Calculated properties

At the HSE06 level, wurtzite Si0.5Ge0.5 (P63mc, #186) (-2.4% biaxial strain in the (0001) plane) shows a theoretical minimum direct energy gap of 1.607 eV.

According to PBEsol, LiSrAs (P-6m2, #187) has a wavenumber of the lowest-lying optical phonon at the Brillouin zone centre (negative if imaginary) of 94.52 cm⁻¹.

According to r2SCAN, Sc2Co3Pt (R-3m) has a DOS within ~0.2 eV of EF of 0.482 states/eV per atom, a spin polarisation in the vicinity of the Fermi level of -26.26 % and a maximum site-projected spin moment of 1.643 Bohr magnetons.

At the PBEsol level, ordered Hg0.25Zn0.75Te (R3m, #160) (remark: without LO-TO splitting) shows a highest phonon wavenumber at q = 0 (without LO–TO splitting) of 191 cm⁻¹.

According to r2SCAN+SOC, ordered MgLaCuSi1.5Ge0.5 (C2, #5) (on the lattice of Mg2La2Ag2Si3Ge) has a DOS within ~0.2 eV of EF of 0.419 states/eV per atom.

According to rSCAN, YAlAs2 (P3m1, #156) has an average electron effective mass of 0.14 mₑ.

At the HSE06 level, BaAl2C2 (P-3m1, #164) (remark: doubtful) shows a theoretical energy gap of 0.32 eV.

At the r2SCAN level, LaAuAl5 (P4/mmm, #123) shows a density of 5.560 g/cm^3, a mean nearest-neighbour (NN) spacing of 2.767 Å, a unit-cell parameter a of 4.448 Å, a unit-cell parameter c of 7.106 Å and a ⟨d⟩ from the Au site to its 8 NNs of 2.643 Å.

According to PET-MAD-S 1.6 (machine-learned potential), AlGaNP (P1) has a wavenumber of the lowest-lying optical phonon at the Brillouin zone centre (negative if imaginary) of 118.9 cm⁻¹.

According to PBEsol, Ba2Pt (R-3m) has a DOS within ~0.2 eV of EF of 0.511 states/eV per atom, a mean Fermi velocity ⟨vF⟩ of 4.346 10⁵ m/s, a Voigt–Reuss–Hill shear modulus of 7.02 GPa, a modulus of elasticity (Hill average) of 18.20 GPa, a single-crystal elastic constant C11 of 36.84 GPa and a single-crystal elastic constant C12 of 13.69 GPa.

According to HSE06, Ag5Sn (R32) (+3.6% biaxial strain in the (10-10) plane) has a ΔE vs. the undeformed cell of 10.94 meV per atom and a mean in-plane stress σ∥ (positive = tensile) of 3.414 GPa.

According to PBEsol, B6Sb5P (P31m) (+3% shear strain between [11-20] and [0001]) has a ΔE vs. the undeformed cell of 3.684 meV per atom and a shearing stress (τ) of 2.375 GPa.

According to PET-OMAD-S (machine-learned potential), Cs2Mg2PAs (P4mm) has a single-crystal elastic constant C44 of 13.15 GPa, a Poisson's ratio from the Hill-averaged bulk and shear moduli of 0.201, a vL (polycrystal) of 3.314 km/s, a polycrystalline shear wave velocity of 2.027 km/s and a Debye characteristic temperature from elastic data of 216.9 K.

According to PBEsol, ordered GaP0.5Sb0.5 (R3m, #160) (+2.4% biaxial strain in the (0001) plane, other dimensions held) (remark: without LO-TO splitting) has a highest phonon wavenumber at q = 0 (without LO–TO splitting) of 339 cm⁻¹.

According to HSE06+D3, α-O (at 1.5 GPa) has a theoretical energy gap of 3.85 eV.

According to PBEsol, TaNbSn (I4mm, #107) has an average volume per atom of 18.7 Å³/atom.